DFT results

freestanding (101)-oriented Hf$_{0.5}$Zr$_{0.5}$O$_2$ thin film 8 cation layers thick, cut from the ferroelectric orthorhombic Pca2_1 phase, polar axis: c, ordering: alternate Hf and Zr planes, adsorbates: none by one-shot HSE06 on r2SCAN+rVV10 orbitals and geometries (remark: not checked against measurements) -> energy of the crystal that it was cut from relative to the bulk monoclinic (P21/c) phase 66.1 meV per cation
amorphous Si$_3$N$_4$ with 4.3 NH$_2$ and 4.3 NH per 100 Å² of surface, reaction NH2* + pyrrole → NC4H4* + NH3, 1.16 nm² supercell by r2SCAN+rVV10 (remark: this method missed its lab check on barriers; its edge-sharing tetrahedra may be unusually reactive; one patch of a glass that a learned potential made; the slab has a lower form) -> activation barrier (from the adsorbed state) 1.63 eV, transition-state energy (relative to the separated reactants) 0.83 eV